Calculated properties

compound & case & functional & remark & result \\
\hline
free-standing (001) slab of polar orthorhombic (Pca21) Hf$_{0.5}$Zr$_{0.5}$O$_{2}$ with 6 cation layers & polar axis c, Hf and Zr in alternate planes, at +3% biaxial strain, with 1 × (OH⁻ added on the positive face and H⁺ added on the negative face) per 28 Å² cell & r²SCAN+rVV10 & not checked against measurements & mean bond length of O bound to 2 cations (at the polarization's negative face) 2.01 Å; mean Bader charge of O bound to 2 cations (at the polarization's negative face) -1.23 e; mean bond length of O bound to 3 cations (at the polarization's negative face) 2.20 Å; mean Bader charge of O bound to 3 cations (at the polarization's negative face) -1.35 e; mean bond length of O bound to 4 cations (at the polarization's negative face) 2.20 Å; mean Bader charge of O bound to 4 cations (at the polarization's negative face) -1.33 e \\
freestanding (100)-oriented antipolar Pbca HfO$_{2}$ thin film with a thickness of 6 cation layers & indexed on a 10.0 × 5.2 × 5.0 Å cell, 1×2 cell, bare & r²SCAN+rVV10 & not checked against measurements & mean bond length of O bound to 2 cations (at the surface) 1.98 Å; mean Bader charge of O bound to 2 cations (at the surface) -1.23 e; mean bond length of O bound to 3 cations (at the surface) 2.15 Å; mean Bader charge of O bound to 3 cations (at the surface) -1.37 e; mean bond length of O bound to 4 cations (at the surface) 2.20 Å; mean Bader charge of O bound to 4 cations (at the surface) -1.35 e \\
freestanding (100)-oriented antipolar Pbca ZrO$_{2}$ thin film with a thickness of 6 cation layers & indexed on a 10.1 × 5.3 × 5.1 Å cell, in-plane lattice relaxed, with areas as cut, bare & r²SCAN+rVV10 & not checked against measurements & mean bond length of O bound to 2 cations (at the surface) 1.98 Å; mean Bader charge of O bound to 2 cations (at the surface) -1.22 e; mean bond length of O bound to 4 cations (at the surface) 2.23 Å; mean Bader charge of O bound to 4 cations (at the surface) -1.38 e \\
substrate-free ultrathin film of anatase-type TiO$_{2}$ (parent space group I41/amd, (001) orientation, 6 cation layers) & 2×2 cell, with 2 × (O added as a peroxide) on each face per 57 Å² cell & r²SCAN+rVV10 & not checked against measurements & mean bond length of O bound to 2 cations (at the surface) 1.84 Å; mean Bader charge of O bound to 2 cations (at the surface) -1.10 e; mean bond length of O bound to 3 cations (at the surface) 1.94 Å; mean Bader charge of O bound to 3 cations (at the surface) -1.19 e; mean bond length of peroxide O bound to 1 cation (at the surface) 1.88 Å; mean Bader charge of peroxide O bound to 1 cation (at the surface) -0.46 e \\
free-standing α-Al$_{2}$O$_{3}$(01-12) slab (corundum, R-3c) with 7 cation layers & indexed on a 4.8 × 4.8 × 13.0 Å cell, bare & r²SCAN+rVV10 & not checked against measurements & mean bond length of O bound to 2 cations (at the face with the higher vacuum level) 1.71 Å; mean Bader charge of O bound to 2 cations (at the face with the higher vacuum level) -1.60 e; mean bond length of O bound to 3 cations (at the face with the higher vacuum level) 1.81 Å; mean Bader charge of O bound to 3 cations (at the face with the higher vacuum level) -1.66 e \\